First-principles data

We ran r2SCAN meta-GGA on MnSrAsO6 [P312] and found that its magnon stiffness is 284 meV Å² and its A_exch is 2.0 pJ/m.